DFT results

## InLa3S6 (space group Cmc2_1)
r2SCAN and r2SCAN+rVV10 results
remark: signs depend on the cell's orientation
ions' part of the Pockels coefficient (r33): 1.43 pm/V
ions' part of the Pockels coefficient (r13): -0.67 pm/V
ions' part of the Pockels coefficient (r23): -0.57 pm/V
ions' part of the Pockels coefficient (r51): -0.51 pm/V
ions' part of the Pockels coefficient (r42): -0.48 pm/V

## Ba2O5Sc2 (space group Ima2)
r2SCAN meta-GGA results
remark: signs depend on the cell's orientation
ions' part of the Pockels coefficient (r33): -1.96 pm/V
ions' part of the Pockels coefficient (r13): 1.69 pm/V
ions' part of the Pockels coefficient (r51): 1.33 pm/V
ions' part of the Pockels coefficient (r42): 0.48 pm/V
ions' part of the Pockels coefficient (r23): 0.34 pm/V

## Sr(OH)2·H2O (space group Pmc2_1)
r2SCAN and r2SCAN+rVV10 results
remark: signs depend on the cell's orientation
ions' part of the Pockels coefficient (r42): -0.34 pm/V
ions' part of the Pockels coefficient (r51): -0.28 pm/V
ions' part of the Pockels coefficient (r13): -0.09 pm/V
ions' part of the Pockels coefficient (r23): 0.11 pm/V
ions' part of the Pockels coefficient (r33): 0.16 pm/V

## Zn3GaB6PO12 (space group R3m)
r2SCAN meta-GGA results
remark: signs depend on the cell's orientation
ions' part of the Pockels coefficient (r33): 1.04 pm/V
ions' part of the Pockels coefficient (r22): 0.63 pm/V
ions' part of the Pockels coefficient (r51): -0.30 pm/V
ions' part of the Pockels coefficient (r13): -0.23 pm/V

## huntite-type Al3B4O12Tb
r2SCAN meta-GGA results
remark: signs depend on the cell's orientation
ions' part of the Pockels coefficient (r11): -0.68 pm/V
ions' part of the Pockels coefficient (r41): -0.12 pm/V

## HfIn2MgO6 (space group R3)
r2SCAN meta-GGA results
remark: signs depend on the cell's orientation
ions' part of the Pockels coefficient (r33): -2.64 pm/V
ions' part of the Pockels coefficient (r13): -1.64 pm/V
ions' part of the Pockels coefficient (r11): -1.15 pm/V
ions' part of the Pockels coefficient (r51): -0.44 pm/V
ions' part of the Pockels coefficient (r41): 0.25 pm/V
ions' part of the Pockels coefficient (r22): 0.17 pm/V

## BaGaNO (space group Pca2_1)
r2SCAN meta-GGA results
remark: signs depend on the cell's orientation
ions' part of the Pockels coefficient (r33): 1.33 pm/V
ions' part of the Pockels coefficient (r42): -1.68 pm/V
ions' part of the Pockels coefficient (r13): -0.51 pm/V
ions' part of the Pockels coefficient (r23): -0.05 pm/V
ions' part of the Pockels coefficient (r51): 0.03 pm/V

## V2O5 (space group Cc)
r2SCAN meta-GGA results
remark: signs depend on the cell's orientation
ions' part of the Pockels coefficient (r33): -13.2 pm/V
ions' part of the Pockels coefficient (r11): -11.4 pm/V
ions' part of the Pockels coefficient (r42): -6.26 pm/V
ions' part of the Pockels coefficient (r62): -5.54 pm/V
ions' part of the Pockels coefficient (r51): -4.65 pm/V
ions' part of the Pockels coefficient (r31): 2.52 pm/V